1. Bi2S2Se [#71], (010) surface, 5.5 Å film: LDA EA 4.4 eV
2. ScIn3GaN5 [Imm2], (100) surface, 3.4 Å film: HSE06 (remark: doubtful: the cells may differ in a second way, such as a distortion that only some of them made, so their differences needn't come from the stated change) EA 3.4 eV
3. Pb3Sn2Se4Te [#160], (11-20) surface, 8.6 Å film: r2SCAN EA 3.5 eV
4. CdHgS2 [#33], (100) surface, 3.6 Å film: r2SCAN EA 4.0 eV
5. P2S3 [Pmn21], sheet, 3 layers: HSE12s EA 3.3 eV
6. YSeF (yttrium selenide fluoride) [#194], (10-10) surface, 3.5 Å film: r2SCAN+D3(BJ) EA 3.3 eV
7. RaO (radium oxide), film with its surfaces parallel to the (11-20) planes, about 12 Å thick, with Sr for the outermost Ra: PBEsol EA 1.0 eV
8. PbTe2 [#58], (001) surface, 11.8 Å film: rev-vdW-DF2 EA 4.4 eV